HISS gives a sulfur substitutional on oxygen (S_{O}) in m-HfO2 (on the O site with 3 Hf neighbours at a mean 2.08 Å, net spin 1 μB at charge +1 and 0 μB at charge 0) (remark: it has rearranged away from the named sites; one charge is never the lowest (negative U); the host also self-traps holes; such barriers missed their lab check, and real ones can be far lower) a classical barrier to hole trapping by the defect in charge state 0, from configuration-coordinate curves of 0.35 eV and an E_b (Marcus), hole capture, q = 0 of 0.08 eV. HSE06-D3//r2SCAN+rVV10 gives HfCp(NMe2)3 adsorbed on α-quartz SiO2(0001) with 9.7 geminal silanols per nm² (coverage 0.70 per nm², intact) (remark: the same calculation in r2SCAN+rVV10 missed its lab check; at best metastable, as a reacted form is lower in r2SCAN+rVV10) an E_ads (negative for stable adsorption) of -0.78 eV. DD-r2SCAN gives the cobalt interstitial (Co_{i}) in zinc-blende Si0.5Ge0.5 (an ordered alloy, in its lowest form at each charge) (remark: the spin is unsure; not checked against measurements) a V_rel (q = 0) of 4.8 Å3, a slope of the defect formation energy versus biaxial strain in the (001) plane (tensile positive) for charge state 0 of -34 meV/% and a strain derivative of the defect formation energy under uniaxial tension along [110], charge state 0 of -16 meV/%. r2SCAN molecular dynamics gives a recoiling Si atom in SiC (space group P6_3mc) (4H polytype, on one of the polytype's inequivalent sites, bonded to 4 C, 192-atom cell at 0 K, kicked along [-0.2 -0.8 1 0.35], 54° from pointing at a bonded neighbour, on a line that passes 0.7 Å from the Si atom 4.3 Å ahead, one trajectory after a recoil of 67.5 eV) a recoil atom kinetic energy after 3.67 fs of 61.26 eV, a recoil atom kinetic energy after 5.28 fs of 57.79 eV, a recoil atom kinetic energy after 7.5 fs of 54.80 eV, a recoil atom kinetic energy after 10.97 fs of 48.96 eV, a recoil atom kinetic energy after 16.72 fs of 19.84 eV and a recoil atom kinetic energy after 24.44 fs of 0.05 eV. optB88-vdW//rev-vdW-DF2 predicts that Al/Sc-terminated Al3Sc(111) with adsorbed AlBrCl2 (remark: the same calculation in rev-vdW-DF2 missed its lab check) has an adsorption energy (negative values indicate binding) of -2.00 eV and a formation energy ΔE_f with respect to solid aluminum and gaseous HBr, HCl and H2 of -5.27 eV. HSE06-D3(BJ)//r2SCAN+rVV10 gives the etch step H2O2(g) → H2O (near the surface, with no covalent bond to it) + O (on its neighbour Si and the site's own Si), with the surface's Si-Si (the named bond) parted (the first reaction of H2O2 near the Si-Si back bond of (*Si)2Si(OH)2; once the site has reacted with 1 H2O) on (2×1)-reconstructed Si(100) carrying one H on every dimer atom (1.18 nm² cell) (remark: r2SCAN+rVV10 missed its lab check on barriers; another bond may react more easily) an activation energy E_a, referenced to the adsorbed state of 1.05 eV, a transition-state energy vs. reactants at infinite separation of 0.49 eV and a barrier height for the reverse reaction of 6.11 eV. r²SCAN predicts that silver at the Σ19 (116)[1-10] symmetric tilt boundary of body-centered cubic Mo (one solute atom per 0.61 nm²) (remark: not checked against measurements) has a surface segregation energy from a substitutional site in bulk Mo, solute at its most stable site on either fracture surface (negative if bound) of -2.73 eV. scalar-relativistic ωB97M-V gives an isolated pair of neutral He and F atoms (lowest electronic state found, relative to the separate atoms) (remark: not checked against measurements) a pair potential V(r) at r = 2 Å of 0.049 eV and a pair potential V(r) at r = 2.2 Å of 0.013 eV. rev-vdW-DF2 gives the band of the bend of OH bonded to three Ru (2 modes per cell) at the reacting site after the step H2O → OH* + H* (H2O dissociates at a bond to H) on bare Ru(0001) (1.0 nm² cell) (remark: not checked against measurements; the product may have lower forms) an IR band intensity per simulation cell (electric field along the surface normal) of 0.0 km/mol. ωB97M-V//ωB97X-D3(BJ) gives gaseous MgEtCl (name: chloro(ethyl)magnesium) a Mg(3s) character of the attached electron's orbital at the anion's equilibrium geometry of 50 %, a C(2p) character of the attached electron's orbital at the anion's equilibrium geometry of 9 %, a C(2s) character of the attached electron's orbital at the anion's equilibrium geometry of 4 %, an added-electron orbital character not attributable to occupied free-atom shells (geometry-optimized anion) of 31 % and an excess-electron orbital RMS radius (optimised anion) of 2.7 Å. ωB97M-V/SMD//B3LYP-D4 with 12 explicit outer waters and a learned potential's vibrations predicts that the aqueous conversion of [Hg(C2H3N3)(H2O)5]²⁺ (octahedral, singlet, ligand bound by 1 ring N, protonated at ring N) to [Hg(C2H3N3)(H2O)4]²⁺ (square pyramidal, singlet, ligand bound by 1 ring N, protonated at ring N) (balanced by liquid water; ligand, in any protonation state: 1,2,4-triazole) (remark: not checked against measurements; unsure by about 10 kJ/mol) has a Gibbs energy change under standard-state conditions at 25 °C of 6.0 kJ/mol. ωB97M-V//r2SCAN+rVV10 predicts that the ligand transfer F* + AlCl(CH3)2 → CH3* + AlFCl(CH3), which hands CH3 to a top Ga atom (originally bonded to 3 F and 2 O; already with 1 CH3 in place of as many F) on fluorinated β-Ga2O3(010), with 11.6 F per nm² (1.37 nm² cell) (remark: not checked against measurements; includes a rearrangement after desorption; the ligand ends on another atom; the surface is metastable, as it has a lower form) has a ΔE_des of the gaseous product of -0.50 eV. PBEsol predicts that the Σ59 (553)[1-10] symmetric tilt grain boundary in fluorite NiSi2 (remark: not checked against measurements) has a grain boundary energy of 0.939 J m⁻². RPBE//rev-vdW-DF2 predicts that W(110) with adsorbed CHCN (remark: the same calculation in rev-vdW-DF2 missed its lab check) has an E_f [CH4(g)/NH3(g)/H2(g) reference] of 2.49 eV. spin-polarized r2SCAN+rVV10 on geometries relaxed without spin gives a P4mm BaTiO3(001) slab between two SrO-terminated SrRuO3(001) electrodes held at the same potential (17 cation planes thick, ending in TiO2, at -1% biaxial strain, cubic perovskite SrRuO3 strained to fit the film, abrupt single-domain model) (remark: the same calculation in HSE06 missed its lab check; sensitive to spin; a band edge is near the Fermi level in r2SCAN+rVV10, so carriers may spill into the film) a Schottky barrier for electrons Φ_Bn (P away from the contact) of 1.10 eV, an electron Schottky barrier height with polarization pointing toward the interface of 0.17 eV, a hole Schottky barrier height with polarization pointing away from the interface of 1.13 eV and a hole barrier height for polarization directed toward the interface of 2.07 eV. r2SCAN+rVV10 on r2SCAN geometries predicts that an interstitial Na in organosilicate glass (SiCOH), CH3/Si = 1/3 (Fermi level at mid-gap) (remark: not checked against measurements; the glass is a bond-switching model) has a preferred charge state of 1 e.